formula, space group, system, theory, remark, result
Cr6InSi, "Pm-3, no. 200", -, LDA, -, DOS within ~0.2 eV of E_F 0.635 states/eV per atom
CaNiN (calcium nickel nitride), "P4/mmm, no. 123", +1.6% strain applied along the [001] axis, GGA-PBEsol, -, DOS within ~0.2 eV of E_F 0.530 states/eV per atom; mean Fermi speed 4.309 10⁵ m/s; energy difference ΔE with respect to the unstrained lattice 5.650 meV/atom; uniaxial tensile stress (negative in compression) 7.605 GPa
Ni2S3 (nickel(III) sulfide), "R-3m, no. 166", under 4.5 GPa, LDA, -, DOS within ~0.2 eV of E_F 0.385 states/eV per atom
AlBSb2, "R3m, no. 160", -, GGA-PBEsol, -, DOS within ~0.2 eV of E_F 0.059 states/eV per atom
LaCrC2, "Amm2, no. 38", -, BLYP, -, DOS within ~0.2 eV of E_F 0.365 states/eV per atom; mean Fermi speed 2.651 10⁵ m/s; spin polarization near the Fermi level 11.82 %; maximum spin magnetic moment on a single atom 1.451 μ_B
Cr2RhPt, "Cmmm, no. 65", -, TPSS, not the ground state; doubtful, DOS within ~0.2 eV of E_F 1.170 states/eV per atom; mean Fermi speed 3.003 10⁵ m/s
Mo2P3, "C2/m, no. 12", -, GGA-PBEsol, -, DOS within ~0.2 eV of E_F 0.381 states/eV per atom
RuCu3Al4, "Cmmm, no. 65", -, vdW-DF2, -, DOS within ~0.2 eV of E_F 0.336 states/eV per atom
ordered In0.75Al0.25As, "R-3m, no. 166", lattice fixed to that of In3AlP4, HSE, doubtful, DOS within ~0.2 eV of E_F 0.321 states/eV per atom
Sc2NiInO6, "R3, no. 146", -, optB88-vdW, -, DOS within ~0.2 eV of E_F 0.358 states/eV per atom; spin polarization near the Fermi level 100 %; maximum spin magnetic moment on a single atom 0.753 μ_B
AgPd5AlGa, I4mm, on the lattice of MgPd5AlGa, AM05, -, DOS within ~0.2 eV of E_F 0.376 states/eV per atom
Hf3GeO, "Cmcm, no. 63", "+2.4% strain along the [100] axis, no transverse cell relaxation", optB88-vdW, -, DOS within ~0.2 eV of E_F 0.334 states/eV per atom